Calculated properties

With B3LYP-D4/C-PCM, we obtain for the second transition state in the aqueous cleavage of the Si-O bond of SiH-O at a corner of the cage Si4O6, whose other corners bear H (a cluster model of hydrogen silsesquioxane) by H3PO4 (3 further explicit waters, etchant at 1 mol/L, associative path; at this point: Si-O breaks and 2 H transfers) a distance between the central Si and the leaving O of 1.898 Å and an imaginary-mode frequency ν_i (magnitude) of 319 1/cm.
Calculations on the oxidation of the Ge–H bond in the Ge cluster model GeH₂(GeH₃)-H by peracetic acid in aqueous solution (3 further explicit waters, etchant at 1 mol/L, one-step oxidation) with ωB97M-V/SMD//B3LYP-D4 (remark: this method missed its lab check; B3LYP-D4 and ωB97M-V disagree, so the saddle may be misplaced; probably too high, as this functional overestimates saddles with a long O-O bond; ωB97M-V's barriers for Ge and SiGe are far above those from measured etch rates) yield a Gibbs free energy barrier at 25 °C (largest rise from the reactants or any preceding minimum) of 130.2 kJ mol⁻¹, a log₁₀(k_TST/s⁻¹) per bond (25 °C, [etchant] = 1 M) of -10.0 and a log10 of the bimolecular Eyring rate constant per bond (L mol⁻¹ s⁻¹, 25 °C, dilute limit) of -10.0.
Calculations on the SH⁺ + AlCl + 2e⁻ fragmentation channel of gas-phase AlCl(SH) under electron impact with CCSD(T)//ωB97X-D3(BJ) (remark: not checked against measurements) yield a thermochemical threshold at 0 K of 12.32 eV.
With r2SCAN+rVV10//rev-vdW-DF2, we obtain for an adlayer of CHC on the Si termination of MnP-type RhSi(011) in the b < a < c setting (1.58 nm² cell) (remark: not checked against measurements; the surface itself rearranges) an adsorbate formation energy averaged over the layer, 6.3 nm⁻², with chemical potentials set by CH₄(g) and H₂(g) of 4.08 eV and an adsorbate formation energy averaged over the layer, 10.7 nm⁻², with chemical potentials set by CH₄(g) and H₂(g) of 4.37 eV.
With r2SCAN+rVV10, we obtain for polar o-HfO₂ with 3.12% of the cations replaced by Ca and 1.56% of the O sites left vacant as compensation ((001) film at -2% biaxial strain, one quasi-random Hf31CaO63 cell, single domain, axis 1 the long one and 3 along the polarization as counted from fluorite) (remark: not checked against measurements) an elastic stiffness constant C44 of 98 GPa, an elastic stiffness constant C55 of 101 GPa and an elastic stiffness constant C66 of 144 GPa.
Calculations on an inhibitor layer of 3-hexyne (bound by hexyne → C6H9* + ½ H2) on bare Cu(111) surface (1.48 nm² cell) with optB88-vdW//r2SCAN+rVV10 (remark: r2SCAN+rVV10 missed its lab check on layers' densities and losses) yield a ΔE_rxn per added molecule, 0 → 0.7 nm⁻² of -0.49 eV, a ΔE_rxn per added molecule, 0.7 → 1.3 nm⁻² of -0.38 eV, a ΔE_rxn per added molecule, 1.3 → 2 nm⁻² of -0.48 eV, a ΔE_rxn per added molecule, 2 → 2.7 nm⁻² of -0.16 eV and a ΔE_rxn per added molecule, 2.7 → 3.4 nm⁻² of 0.19 eV.
With rev-vdW-DF2, we obtain for the reaction Ru(dmpd)* → Ru(CH3C(CH2)CHC(CH2)CH2)* + H* on Ru(10-15) (dmpd: 2,4-dimethylpentadienyl) (remark: this method missed its lab check) an activation energy from the adsorbed reactant of 0.59 eV.
Calculations on LiPd₂Tl [I4/mmm] (r2SCAN structure) with r2SCAN + SOC yield an average Fermi velocity of 10.4 ×10⁵ m/s.
With HSE06, we obtain for Ni in an interstitial position in CaF₂ [Fm3̄m] (remark: a lower state may be missing; less sure for a partly filled d or f shell; the host's gap may be too narrow; this method missed its lab check) an E(2+/1+) - E_VBM of 4.71 eV, an E_CBM - E(2+/1+) of 4.73 eV, an E(1+/0) - E_VBM of 7.49 eV and an E_CBM - E(1+/0) of 1.95 eV.
Calculations on a C atom (in CHCl2HfO2; bonded to H and 2 O) of the adsorbed product of the step O-HfCl3* + HCOOH → O-HfCl2(O2CH)* + HCl (earlier: HfCl4 binds at O-H and loses Cl as HCl) on α-cristobalite SiO2(101) with 4.9 single silanols per nm² (coverage 0.61 per nm²) with r2SCAN on r2SCAN+rVV10 geometries (remark: the product may have lower forms; less sure, as electrons probably drifted into a level that the hole pulls down) yield a C Bader charge (core-hole state, incl. hole charge) of 0.48 e and a ΔN_Bader of the adsorbate (core-hole state minus ground state, overestimates charge transfer) of 0.16.
Calculations on the gas-phase dissociative electron attachment e⁻ + NEt3 → NEt2⁻ + C2H5 (parent molecule: triethylamine) with B2GP-PLYP-D3(BJ)//ωB97X-D3(BJ) (remark: not checked against measurements) yield a thermochemical threshold at 0 K of 2.38 eV.
Calculations on the reactant complex of the gas-phase oxidative addition Ru(PhEt) + HCl → RuH(PhEt)Cl (triplet; PhEt: ethylbenzene) with PBE0-D3(BJ)//ωB97X-D3(BJ) (ωB97X-V for some structures) (remark: not checked against measurements) yield an enthalpy relative to the separated reactants at 298 K of -46.9 kJ mol⁻¹.
With CCSD(T)//ωB97X-D3(BJ), we obtain for the gas-phase dissociation InMe(NH3) → InMe + NH3 (remark: not checked against measurements) a bond dissociation energy (BDE) at 0 K of 0.31 eV.
Calculations on an isolated pair of neutral B and Cd atoms (lowest electronic state found, relative to the separate atoms) with scalar-relativistic MP2 (remark: not checked against measurements) yield a potential energy of interaction with the atoms 0.9 Å apart of 65.20 eV, a potential energy of interaction with the atoms 1 Å apart of 41.46 eV, a potential energy of interaction with the atoms 1.1 Å apart of 27.02 eV, a potential energy of interaction with the atoms 1.2 Å apart of 17.85 eV, a potential energy of interaction with the atoms 1.3 Å apart of 11.84 eV and a potential energy of interaction with the atoms 1.4 Å apart of 7.848 eV.
With r2SCAN+rVV10, we obtain for Al,Gd-codoped polar orthorhombic (Pca2_1) HfO₂ with Al on 3.12% and Gd on 3.12% of the cation sites and compensating vacancies on 1.56% of the O sites (stress-free, one quasi-random Hf30AlGdO63 cell, lowest unconstrained path found for polarization reversal in 32 formula units) (remark: 4f levels left out) a cell volume per cation at the saddle point of 33.47 Å^3 and a computed energy gap (at the transition state) of 4.67 eV.
With ωB97X-D3(BJ), we obtain for gaseous Zr(OEt)4⁻ (doublet, anion of: tetraethoxozirconium) (remark: the ion is at best metastable) a zero-point vibrational energy of 7.562 eV.